Simulation summary

[ωB97M-V//ωB97X-D3(BJ)] gas-phase dissociation YH(OMe)2⁻ → YH(OMe) + OCH3⁻ (remark: not checked against measurements): dissociation energy at 0 K = 3.90 eV
[ωB97M-V//ωB97X-D3(BJ)] gas-phase dissociation MoMeCl2⁻ → MoMeCl + Cl⁻ (remark: not checked against measurements): dissociation energy at 0 K = 2.61 eV
[ωB97M-V//ωB97X-D3(BJ)] gas-phase dissociation ZnMe(NC4H8)⁺ → Zn(NC4H8)⁺ + CH3, ligand: pyrrolidino (remark: not checked against measurements): dissociation energy at 0 K = 3.23 eV
[ωB97M-V//ωB97X-D3(BJ)] gas-phase dissociation HfCpMe3⁻ → HfCpMe2⁻ + CH3 (remark: not checked against measurements; the ion is at best metastable): dissociation energy at 0 K = 2.87 eV
[ωB97M-V//ωB97X-D3(BJ)] dissociation of gaseous CF3CHO⁻ into CF3⁻ and HCO, parent molecule: trifluoroacetaldehyde (remark: not checked against measurements): dissociation energy at 0 K = 2.21 eV
[ωB97M-V//ωB97X-D3(BJ)] the gas-phase dissociation Ru(OMe)3⁻ → Ru(OMe)2⁻ + OCH3 (remark: not checked against measurements; a ground state's spin is unsure): dissociation energy at 0 K = 2.57 eV
[ωB97M-V//ωB97X-D3(BJ)] gas-phase dissociation WO2H(OiPr)⁺ → WO2H⁺ + OiPr (remark: not checked against measurements): dissociation energy at 0 K = 3.73 eV
[ωB97M-V//ωB97X-D3(BJ)] anion dissociation (MoO2Br2⁻ → MoO2Br + Br⁻, gas phase) (remark: not checked against measurements): dissociation energy at 0 K = 3.07 eV